First-principles data

At the RPBE on r²SCAN geometries level, substitutional Mn on the Ru sublattice at an anti-phase boundary on (112) in cubic ruthenium aluminide [Pm-3m] (with a shift of 1/2[11-1], after sliding sideways from the ideal structure) (remark: not checked against measurements) shows an E_seg at the site nearest the fault plane, negative for binding of -0.237 eV.
At the HSE06 on r²SCAN geometries level, Sn on Al's site at the antiphase boundary on (110) in AlAs [F-43m] (after sliding sideways from the ideal structure, charge +1) (remark: not checked against measurements) shows an E_seg at the site nearest the fault plane, negative for binding of -0.715 eV.
According to PBEsol on r²SCAN geometries, Ge on Ga's site at the I2 stacking fault on (0001) in GaN [P63mc] (charge +1) (remark: not checked against measurements) has a dopant segregation energy at the site closest to the fault plane, taken from the side of the polar fault with the lower dopant energy, negative values meaning segregation is favored of 0.098 eV and a dopant segregation energy at the most favorable site near the fault, taken from the side of the polar fault with the lower dopant energy, negative values meaning segregation is favored of 0.006 eV.
At the r²SCAN+rVV10 on rescaled rev-vdW-DF2 geometries level, In in place of one Ni atom 0.3 Å below the Ni/Si-terminated NiSi(111) surface (axes b < a < c, In relaxes off the site) (remark: the same calculation in rev-vdW-DF2 missed its lab check on pure metals; metastable, as the impurity lies lower away from the site; reference state: metastable, as a structure with a displaced host atom lies over 1 eV lower) shows an E_segr from a like site at 4.0 Å depth to this site (negative if exothermic) of -2.79 eV.
At the r²SCAN (VASP) level, P_Si at the ISF on the (111) plane in cubic silicon carbide [F-43m] (charge +1) (remark: not checked against measurements; uncertain by about 0.01 eV from the potential step across the fault) shows a dopant segregation energy at the site closest to the fault plane, taken from the side of the polar fault with the lower dopant energy, negative values meaning segregation is favored of 0.160 eV and a dopant segregation energy at the most favorable site near the fault, taken from the side of the polar fault with the lower dopant energy, negative values meaning segregation is favored of 0.023 eV.
At the PBEsol on rescaled r²SCAN geometries (VASP) level, Zr on In's site at the intrinsic stacking fault on (111) in InSb [F-43m] (charge +1) (remark: not checked against measurements; uncertain by about 0.005 eV from the potential step across the fault) shows a dopant segregation energy at the site closest to the fault plane, taken from the side of the polar fault with the lower dopant energy, negative values meaning segregation is favored of -0.131 eV.
At the BEEF-vdW on rescaled rev-vdW-DF2 geometries level, substitutional Sb at the Si site 0.6 Å below the Co/Si-terminated CoSi(100) surface (Sb relaxes off the site) (remark: the same calculation in rev-vdW-DF2 missed its lab check on pure metals) shows an E_segr from a like site at 4.4 Å depth to this site (negative if exothermic) of -1.96 eV.
According to RPBE on r²SCAN geometries, Pb on W's site at the top of the slip by 1/2[11-1] on (112) in W [Im-3m] (remark: not checked against measurements) has an E_seg at the site nearest the fault plane, negative for binding of -1.409 eV.
According to RPBE on r²SCAN geometries, Ag replacing Ru at the coherent twin interface with (111) twin plane in cubic ruthenium [Fm-3m] (remark: not checked against measurements; the reference site may not be converged) has an E_seg at the site nearest the fault plane, negative for binding of 0.326 eV and a minimum segregation energy among sites near the fault, negative if attractive of -0.084 eV.
According to DFT-r2SCAN, substitutional B solute on the Al site at the (0001) deformation fault (I2) in hexagonal aluminum nitride [P63mc] (charge 0) (remark: not checked against measurements) has an E_seg at the site nearest the fault plane, negative for binding of 0.083 eV, a minimum segregation energy among sites near the fault, negative if attractive of -0.004 eV and a change in fault energy per 1% of sites, estimated for a dilute random solid solution of -1.6 mJ/m².
At the PBEsol on r²SCAN geometries level, Cu replacing Zn at the coherent twin interface with (111) twin plane in cubic zinc telluride [F-43m] (a rotation twin, charge -1) (remark: not checked against measurements) shows a dopant segregation energy at the site closest to the fault plane, taken from the side of the polar fault with the lower dopant energy, negative values meaning segregation is favored of 0.021 eV and a dopant segregation energy at the most favorable site near the fault, taken from the side of the polar fault with the lower dopant energy, negative values meaning segregation is favored of 0.009 eV.
At the rev-vdW-DF2 level, Ti occupying a single Si vacancy 3.1 Å below the δ-Ni2Si(100) surface with Ni termination (axes b < a < c) (remark: this method missed its lab check on pure metals) shows an E_segr from a like site at 3.5 Å depth to this site (negative if exothermic) of 0.00 eV.
At the HSE06 on r²SCAN geometries (VASP) level, Ti_In at the ISF on the (111) plane in cubic indium phosphide [F-43m] (charge +1) (remark: not checked against measurements; uncertain by about 0.005 eV from the potential step across the fault) shows a dopant segregation energy at the site closest to the fault plane, taken from the side of the polar fault with the lower dopant energy, negative values meaning segregation is favored of -0.028 eV.
According to RPBE on r²SCAN geometries, Fe_Cu at the ESF on the (111) plane in cubic copper [Fm-3m] (remark: not checked against measurements) has an E_seg at the site nearest the fault plane, negative for binding of -0.001 eV.
At the RPBE on rescaled rev-vdW-DF2 geometries level, one Mn atom in Ta(110) (substitutional site, top surface layer) (remark: the same calculation in rev-vdW-DF2 missed its lab check on pure metals; a lower magnetic state may have been missed; reference state: a lower magnetic state may have been missed) shows an E_segr from a like site at 4.6 Å depth to this site (negative if exothermic) of 0.07 eV.
According to DFT-r2SCAN, V solute atom at an Rh lattice site, coherent TB on (111), in cubic rhodium [Fm-3m] (remark: not checked against measurements) has an E_seg at the site nearest the fault plane, negative for binding of -0.064 eV and a minimum segregation energy among sites near the fault, negative if attractive of -0.106 eV.